## anatase TiO2 [I41/amd], F on O's site next to N on O's site, charge +1, spin 1/2, about Cs symmetry, nucleus: N with 3 Ti at 2.00 to 2.05 Å, part of the defect and with the most spin
r2SCAN on HSE06 geometries results
remark: this charge is never the stable one
¹⁴N quadrupole coupling constant e²qQ/h: 5.56 MHz
site spin magnetisation (Voronoi-cell integration): 0.831 electrons

## aluminium nitride (AlN), Ge–H defect pair (Ge_{Al}–H_{i}), charge -1, spin 1/2, about Cs symmetry, nucleus: N with 3 Al at 1.85 to 1.87 Å and 1 Ge at 2.10 Å, 2.1 Å from the atom with the most spin
r2SCAN on HSE06 geometries results
remark: this charge is never the stable one
¹⁴N quadrupole coupling constant e²qQ/h: 1.14 MHz
site spin magnetisation (Voronoi-cell integration): 0.136 electrons

## beta-trisilicon tetranitride, substitutional Ir on the Si site (Ir_{Si}), charge 0, spin 1/2, about Cs symmetry, nucleus: N with 2 Si at 1.73 Å and 1 Ir at 2.03 Å, 2.03 Å from the atom with the most spin
r2SCAN on HSE06 geometries results
¹⁴N quadrupole coupling constant e²qQ/h: -3.23 MHz
site spin magnetisation (Voronoi-cell integration): 0.055 electrons

## HfZrO4 [Pc], Ga on Hf's site next to N on O's site, polar orthorhombic phase, Hf and Zr in alternate (001) planes, charge +3, spin 1/2, on the O site with 1 Hf and 2 Zr at a mean 2.11 Å, about C1 symmetry, nucleus: N with 2 O at 1.30 to 1.35 Å and 1 Ga at 1.93 Å, part of the defect and with the most spin
r2SCAN on HSE06 geometries results
¹⁴N quadrupole coupling constant e²qQ/h: 4.66 MHz
site spin magnetisation (Voronoi-cell integration): 0.520 electrons

## hexagonal boron nitride, Mg–O defect pair (Mg_{B}–O_{N}), at the measured lattice, charge -1, spin 1/2, about Cs symmetry, nucleus: N with 2 B at 1.38 to 1.39 Å and 1 Mg at 1.92 Å, 3.93 Å from the atom with the most spin, mean of 2 alike
r2SCAN on HSE06 geometries results
¹⁴N quadrupole coupling constant e²qQ/h: -3.05 MHz
site spin magnetisation (Voronoi-cell integration): 0.002 electrons

## wurtzite GaN [P63mc], Mn on Ga's site next to Sc on Ga's site, charge 0, spin 2, about Cs symmetry, nucleus: N with 3 Ga at 1.95 Å and 1 Mn at 2.04 Å, 2.04 Å from the atom with the most spin
r2SCAN on HSE06 geometries results
¹⁴N quadrupole coupling constant e²qQ/h: -1.25 MHz
site spin magnetisation (Voronoi-cell integration): 0.082 electrons

## diamond cubic Si [Fd-3m], Bi on Si's site next to interstitial N, charge +1, spin 1/2, about Cs symmetry, nucleus: N with 3 Si at 1.73 to 1.76 Å, part of the defect, 1.73 Å from the atom with the most spin
DD-PBE0 on HSE06 geometries results
remark: sensitive to the k-mesh
¹⁴N quadrupole coupling constant e²qQ/h: -2.33 MHz
site spin magnetisation (Voronoi-cell integration): 0.026 electrons